DFT results

DFT (r2SCAN) gives Ba4Ti11O26 (space group P1, No. 1) a largest shear thickness coupling k2 of 2.0 %, a largest clamped film e31f of 1.01 C/m² and a largest harvesting figure of 3.5 GPa. r²SCAN and HSE06 predicts that SrCaCuO3 (space group Imm2, No. 44) has a largest shear thickness coupling k2 of 1.3 %, a largest clamped film e31f of 0.51 C/m² and a largest harvesting figure of 2.2 GPa. DFT (r2SCAN) predicts that CuAl2AsSe2 (space group I-4m2, No. 119) has a largest shear thickness coupling k2 of 0.0 %, a largest clamped film e31f of 0.02 C/m² and a largest harvesting figure of 0 GPa. DFT (r2SCAN) predicts that CaMg2CrN4 (space group Pmn21) has a largest shear thickness coupling k2 of 9.4 %, a largest clamped film e31f of 1.34 C/m² and a largest harvesting figure of 14.9 GPa. DFT (r2SCAN) gives ordered ZnSe0.875S0.125 (space group F-43m, No. 216) a largest shear thickness coupling k2 of 0.0 %, a largest clamped film e31f of 0.01 C/m² and a largest harvesting figure of 0 GPa. r²SCAN+rVV10 and r²SCAN gives BiAsTeSe2 (space group R3m) a largest shear thickness coupling k2 of 2.9 %, a largest clamped film e31f of 0.54 C/m² and a largest harvesting figure of 0.69 GPa. r²SCAN+U gives Ca2W3O8 (space group Cm) a largest shear thickness coupling k2 of 6.1 %, a largest clamped film e31f of 0.79 C/m² and a largest harvesting figure of 6.0 GPa. DFT (r2SCAN) predicts that HgGa4As4S (space group R3m, No. 160) has a largest shear thickness coupling k2 of 0.3 %, a largest clamped film e31f of 0.13 C/m² and a largest harvesting figure of 0.1 GPa.